Formula; Space group; System; Functional; Remark; Result
gas-phase ligand exchange between WO2Cl2 and SiH(CH3)3 to form WH(O)2Cl and SiCl(CH3)3; -; -; transition-state theory with Eckart tunneling on ωB97M-V//ωB97X-D3(BJ); not checked against measurements; "log10 P_rxn (per collision, T = 100 °C, high-pressure limit) -15.9; log10 P_rxn (per collision, T = 200 °C, high-pressure limit) -13.7; log10 P_rxn (per collision, T = 300 °C, high-pressure limit) -12.3; log10 P_rxn (per collision, T = 400 °C, high-pressure limit) -11.3"
beta-SiC; -; N interstitial (N_i), spin magnetic moments of 1 and 0 μB in charge states +2 and +1, respectively; DFT-r2SCAN; "the spin is unsure; a lower electronic state was found; such values missed their lab check"; "relaxation energy in charge state +2, from the equilibrium geometry of charge state +1 0.40 eV; Huang–Rhys factor S for relaxation in charge state +2 from the geometry of charge state +1 6.3; effective vibrational energy ħΩ of the charge +2 state along the +2/+1 configuration coordinate 57 meV; relaxation energy in charge state +1, from the equilibrium geometry of charge state +2 0.45 eV; Huang–Rhys factor S for relaxation in charge state +1 from the geometry of charge state +2 6.6; effective vibrational energy ħΩ of the charge +1 state along the +2/+1 configuration coordinate 62 meV"
zinc-blende ZnSe; F-43m; P on Se's site, charge -1, Td symmetry, local vibrational mode: the only one, 3-fold degenerate; PBEsol at r2SCAN's lattice; -; harmonic vibrational frequency (64-site supercell, single k-point) 362 cm-1
a-In-Ga-O (cation ratio In:Ga = 1:2); -; "O atom (bonded to 1 In and 2 Ga; 2.57 Å from the defect) at an O vacancy holding one H (charge -1; as H on metal; the missing O was bonded to 3 Ga; nearest metals Ga at 2.0 Å, Ga at 2.0 Å, Ga at 2.6 Å, In at 3.2 Å and Ga at 3.3 Å)"; DFT-r2SCAN; "such values missed their lab check; a learned potential made the glass; metals trap two of the electrons, and in HSE06 such forms are almost never as stable as charge +1"; "C_Q (e²qQ/h) of ¹⁷O 5.41 MHz; EFG asymmetry parameter η 0.70"
wurtzite AlN alloyed with Mg and Hf at 16.7% and 16.7% of the cation sites, respectively; -; (0001) thin film, -2% epitaxial strain, one Al32Mg8Hf8N48 SQS supercell, lowest unconstrained path found for ferroelectric switching of 48 f.u.; DFT-r2SCAN; not checked against measurements; polarization reversal barrier 65.1 meV per formula unit
CH3CHCH2N(CH3)CH3(ads) → CH3CHCH2(ads) + N(CH3)2(ads) on Al/Cu-terminated θ CuAl2(101); -; -; rev-vdW-DF2; not checked against measurements; reaction energy for separately adsorbed reactants and products -0.14 eV
Mg-doped Ge (Fd-3m, 6.8×10²⁰ cm⁻³, 1.56 at.% substitutional Mg); -; regularly spaced neutral dopants, constrained to the pristine r2SCAN cell, no SO coupling, CBM assigned to the L point; HSE06 on r2SCAN geometries; "not checked against measurements; the band is ill-defined at some k-points; the mass is rough, as the band is strongly mixed"; v_doped/v_undoped (band velocity at the Fermi surface, supercell folding corrected) 0.90
clean InN(11-20) surface; -; "reaction AlCl3(g) → AlCl2* + Cl* (dissociative adsorption; AlCl2 goes to the In atom and Cl to the N atom) at two bonded surface atoms (bare In and bare N), periodic surface cell, 1.40 nm²"; r2SCAN+rVV10; -; "transition-state interatomic distance of the Al–In bond made in the reaction 3.27 angstrom; transition-state interatomic distance of the Cl–N bond made in the reaction 1.94 angstrom; R(Al-Cl) in the transition-state geometry, bond broken 4.62 angstrom; lower-bound estimate of the transition structure's imaginary frequency 547 cm-1"
Mo; Im-3m; ordered alloy with Pb on 1 of 16 Mo sites, neutral Mo15Pb cell of symmetry Pm-3m, in tension along [100], other stresses relaxed; DFT-r2SCAN; -; "lateral strain normal to both the tensile axis and [010] at 15% elongation -4.7 %; lateral strain normal to both the tensile axis and [010] at 17.5% elongation -5.7 %"
Ni(CH2CHCH2)2* dissociation to Ni(CH2CHCH2)(CH2CHCH)* + H* on the Ni/Si termination of NiSi(111), H-precovered at 2.6 nm⁻²; -; cell cross-section 1.16 nm^2; RPBE//rev-vdW-DF2; the layer rearranges into a higher form than its reference, and a lower one may exist; "E_TS − E_IS, with the adsorbed reactant as initial state 1.04 eV; energy of the activated complex relative to the reactant in the gas phase 0.37 eV"
Ge(100)-(2×1) slab with one OH at the same end of every dimer in a row and one H at the opposite end; -; reacted F2 (split into 2 × F (on Ge)), adsorbed at a surface density of 0.78 × 10¹⁴ per cm²; r2SCAN on r2SCAN+rVV10 geometries; other products may be lower; E_vac(with adsorbate) − E_vac(without adsorbate) 0.23 eV
GaN in the NaCl (B1) structure containing 4.17% beryllium and 4.17% tin on the metal sites; -; zero stress, one Ga44Be2Sn2N48 special quasirandom structure (SQS); HSE06 on r2SCAN+rVV10 geometries; the same calculation in r2SCAN+rVV10 missed its lab check; energy relative to the wurtzite phase 917.0 meV per formula unit
slab model of the antipolar orthorhombic Pbca Hf0.5Zr0.5O2 (100) surface (free-standing, 6 cation layers); -; indices on the 10.0×5.2×5.1 Å cell, Hf/Zr in alternate planes, per face and 27 Å² cell 1 × (3 O swapped for 2 N); r2SCAN+rVV10; not checked against measurements; "average Bader charge per cation in cation layer 1 from the higher-E_vac surface 2.45 e; average Bader charge per cation in cation layer 2 from the higher-E_vac surface 2.57 e; average Bader charge per cation in cation layer 3 from the higher-E_vac surface 2.67 e; average Bader charge per cation in cation layer 4 from the higher-E_vac surface 2.67 e; average Bader charge per cation in cation layer 5 from the higher-E_vac surface 2.58 e; average Bader charge per cation in cation layer 6 from the higher-E_vac surface 2.39 e"
AlH3(N(CH3)3) adsorbed on Al/Sc-terminated Al3Sc(111) precovered with 5.2 I per nm²; -; cell cross-section 1.16 nm^2; r2SCAN+rVV10//rev-vdW-DF2; "the same calculation in rev-vdW-DF2 missed its lab check on clean surfaces; the layer rearranges into a higher form than its reference, and a lower one may exist; an adsorbed state may be short-lived; it may split as it lands"; ΔΔE_ads vs. clean surface (positive = weaker binding) 0.36 eV
cubic Y2O3; Ia-3; Ca on Y's site, on the Y site with 6 O neighbours at a mean 2.28 Å, net spin 2 μB at charge +1 and 1 μB at charge 0; DD-r2SCAN; the same atoms are lower as another defect; "mass-weighted structural difference ΔQ = (Σ m_i ΔR_i²)^½ between charge states +1 and 0 2.84 amu^½ Å; largest shift in atomic position between the relaxed +1 and 0 charge states 0.16 angstrom"
(11-20) 4H-SiC with a nitrided SiO2 dielectric; -; "Si atom (bonded to 1 H at 1.75 Å and 4 C at 1.90 to 1.96 Å; bonded to the added H; 5.2 Å into the 4H-SiC from the interface) at interstitial H (charge -1; 3.8 Å into the 4H-SiC from the interface) in a stack"; DFT-HSE06; one small model of the interface; Si IAO charge (ground state) 1.06 e
OH on GaN(0001) with 75% of the top-layer Ga atoms bonded to H; -; coverage 0.95 × 10¹⁴ cm⁻², molecular state; RPBE-D3//r2SCAN+rVV10; "not checked against measurements; a self-trapped state could be lower; the gap nearly closes, so it's sensitive to the cell and method; the slab has an unscreened polarization field; at best metastable, as a reacted form is lower in r2SCAN+rVV10; a bond of the surface opens"; E_ad (negative values indicate attraction to the surface) -1.98 eV
S-site-doped 2H-MoS2 (P63/mmc) with an atomic ratio Br/(S + Br) of 2.08% (7.7×10²⁰ cm⁻³); -; bulk vdW solid, neutral dopant array, undoped-host lattice parameters from r2SCAN+rVV10, site point group 3m, SOC off; r2SCAN on r2SCAN+rVV10 geometries; not checked against measurements; calculated E_g (undoped host) 1.030 eV
interstitial O atom in the vicinity of the a-HfO2/a-InGaZn4O7 interface; -; 0.5 Å into the amorphous InGaZn4O7 from interface 1, bonded to 1 Ga + 1 In + 2 Zn at charge 0, bonded to 1 Ga + 1 In + 2 Zn at charge -2, Fermi level at the VBM of amorphous InGaZn4O7, against O2 molecules; DFT-r2SCAN; "one site in one model; includes a wider rearrangement of the stack; the defect moves or rebonds away from this site; not checked against measurements"; "defect formation energy in charge state 0 0.33 eV; defect formation energy in charge state -1 1.33 eV; defect formation energy in charge state -2 2.21 eV"
crystalline germanium (Fd-3m) doped to 1.4×10²¹ cm⁻³ with substitutional zinc (3.12 atomic percent); -; regularly spaced neutral dopants, constrained to the pristine r2SCAN cell, no SO coupling, CBM assigned to the L point; DFT-r2SCAN; not checked against measurements; rms hole–impurity matrix element times supercell volume at momentum transfer 0.78 Å⁻¹, 0.40 eV from the band edge 150 eV Å³
gas-phase ligand exchange between RuOF4 and Al(CH3)2Cl to form RuOClF3 and Al(CH3)2F; -; -; CCSD(T)//ωB97X-D3(BJ); "not checked against measurements; its basis overbinds saddles with such heavy atoms, so the barrier is probably too low"; ΔH_TS (298 K, singlet, step 1 of 2, vs. separated reactants) -43.0 kJ mol⁻¹
LiF(100); -; ligand transfer F* + Hacac → acac* + HF, which hands acac to a top Li atom (originally bonded to 5 F), 1.18 nm^2 surface supercell; rev-vdW-DF2//r2SCAN+rVV10; "r2SCAN+rVV10 missed its lab check on barriers; a higher saddle may lie on the way; a lower path may exist; includes a rearrangement after desorption; the barrier may be largely the molecule's release from another site; the saddle may be that of another motion"; highest overall barrier between any state and a later state, with the desorption step counted 2.03 eV
a-Al2O3 (7.2 OH/nm²); -; "C atom (in C16H41N4Ta; bonded to 3 H and C; one of 9 alike) of reacted Ta(NtBu)(NEt2)3 (turned into C16H41N4Ta (with H2 from the slab, on O)), adsorbed at a surface density of 0.45 × 10¹⁴ per cm²"; PBEsol ΔSCF on r2SCAN+rVV10 geometries; "not checked against measurements; one small patch, and a learned potential made the glass; the surface is metastable, as it has a lower form; other products may be lower"; core-level C 1s binding-energy shift (relative to C bonded to 3 H and C in gaseous Ta(NtBu)(NEt2)3, a mean over 9 such atoms) -0.19 eV
a-Ga-Zn-O (cation ratio Ga:Zn = 1:5); -; O atom (bonded to 1 Ga and 2 Zn at 1.84 to 1.93 Å), defect-free quenched configuration #4; r2SCAN with semicore states; "such values missed their lab check; a learned potential made the glass; the sign means little, as η is near 1"; C_Q (e²qQ/h) of ¹⁷O 2.45 MHz